DFT results

compound	symmetry	system	functional	remark	³¹P isotropic hyperfine interaction a_iso [MHz]	dipolar ³¹P hyperfine coupling T (A∥ = A_iso + 2T) [MHz]
zinc-blende indium phosphide	F-43m, #216	H_i, charge 0, spin 1/2, about C3v symmetry, nucleus: P with 4 In at 2.55 to 2.56 Å, 6.49 Å from the atom with the most spin, mean of 3 alike	PBEsol on HSE06 geometries	this charge is never the stable one; the isotropic part lacks core polarization; in a test radical the isotropic part was over 25% off the all-electron value	53.9	5.41
3C-gallium phosphide	-	Cr_Ga, charge -2, spin 5/2, about Td symmetry, nucleus: P with 3 Ga at 2.31 Å and 1 Cr at 2.40 Å, 2.4 Å from the atom with the most spin, mean of 4 alike	HSE	the isotropic part lacks core polarization	-40.3	-1.07